At the r2SCAN + spin-orbit coupling level, NaPaCl6 (space group R-3) shows a band gap E_g including spin-orbit coupling (r2SCAN) of 2.83 eV.

At the r2SCAN + spin-orbit coupling level, monoclinic C8H6CuN3 (space group P21/c) shows a band gap E_g including spin-orbit coupling (r2SCAN) of 1.43 eV.